- takedaite (Ca₃(BO₃)₂), temperature: 300: HSE06 lattice thermal conductivity in its best direction at 300 K by the Boltzmann equation in HSE06 1.74 W/(m K), mean lattice thermal conductivity with one isotope of each element at 300 K by the Boltzmann equation in HSE06 1.81 W/(m K), share of the heat-carrying phonons' scattering that is by four-phonon collisions at 300 K by the Boltzmann equation in HSE06 25.0 %, free path beyond which half of the heat is carried at 300 K by the Boltzmann equation in HSE06 1.1 nm, lattice thermal conductivity along a at 300 K by the Boltzmann equation in HSE06 1.74 W/(m K), lattice thermal conductivity along b at 300 K by the Boltzmann equation in HSE06 1.74 W/(m K)
- tetragonal Zn₄O₃Te [#121]: an optimally tuned hybrid with spin-orbit coupling calculated band gap 1.79 eV
- orthorhombic Al₈SiO₁₄ [#26]: Boltzmann equation in r²SCAN share of the lattice thermal conductivity that is tunnelling between modes at 300 K by the Boltzmann equation in r2SCAN 4.00 %, mean width of the phonons, as a share of their frequency, at 300 K by the Boltzmann equation in r2SCAN 0.90 %
- rock-salt HgPo: HSE06 density 11.25 g/cm³, energy above competing phases 155 meV/atom; vs experimental value: density = 11.1 g/cm³ (halite type)
- Cd5OS4 [I-4]: r²SCAN+rVV10 largest coupling of a longitudinal thickness vibration 3.0 %, largest longitudinal piezoelectric strain coefficient 10.6 pC/N, largest longitudinal piezoelectric stress coefficient 0.52 C/m², largest transverse coefficient e31,f of a clamped film 0.54 C/m², largest longitudinal piezoelectric voltage coefficient 113.1 mV m/N, largest harvesting figure e31,f²/ε 3.3 GPa
- tetragonal BiAl₂S₄ (bismuth aluminum sulfide) [#126]: Boltzmann equation in the hybrid HSE06 share of the lattice thermal conductivity that is tunnelling between modes at 300 K by the Boltzmann equation in HSE06 5.68 %, ratio of the best direction's lattice thermal conductivity to the worst's at 300 K by the Boltzmann equation in HSE06 1.97, lattice thermal conductivity in its worst direction at 300 K by the Boltzmann equation in HSE06 3.78 W/(m K), mean width of the phonons, as a share of their frequency, at 300 K by the Boltzmann equation in HSE06 1.85 %, mean lattice thermal conductivity at 300 K by the Boltzmann equation in HSE06 4.99 W/(m K), mean lattice thermal conductivity in HSE06 at 300 K in grains of 20 nm 1.78 W/(m K)
- orthorhombic SrAl₂S₄ (strontium aluminum sulfide) [#70]: r²SCANh, of the electrons alone, at long wavelengths birefringence 0.106, refractive index 2.038
- orthorhombic ZnGeO₃ [#62]: r²SCAN+rVV10 bulk modulus 238 GPa
- KNd2NbO6 [C2/m]: HSE06 lattice thermal conductivity in its best direction at 300 K by the Boltzmann equation in HSE06 4.33 W/(m K)
- CuSnIrS4 [P4122]: r²SCAN+rVV10 net magnetic moment 0.00 μB/atom
- BaIn4Se7 [Pmn21]: r²SCAN+rVV10 formation energy -0.98 eV/atom
- AgCuInGaTe4 [I-4]: r2SCAN density 5.90 g/cm³, energy above competing phases 6 meV/atom, cohesive energy 2.99 eV/atom
- Bi3ScSe6 [P21/m], temperature: 300, bands: hse06, doping: 19: Boltzmann transport with scattering in proportion to the density of states (r²SCAN's bands fitted to HSE06's, with spin-orbit coupling) Seebeck coefficient with 10¹⁹ electrons per cm³ at 300 K, with scattering in proportion to the density of states -173 μV/K, Seebeck coefficient with 10¹⁹ holes per cm³ at 300 K, with scattering in proportion to the density of states 237 μV/K
- cubic Al₅Se₈ (aluminum selenide) [#216]: r²SCAN+rVV10 volume 21.6 Å³/atom
- L12 MnNi3 [Pm-3m]: r2SCAN density 8.59 g/cm³, energy above competing phases -33 meV/atom, cohesive energy 4.50 eV/atom, states at Fermi level 0.44 per eV per atom
- tetragonal MgGa₂SnN₄ (magnesium gallium tin nitride) [#121]: r²SCAN+rVV10 bulk modulus 166 GPa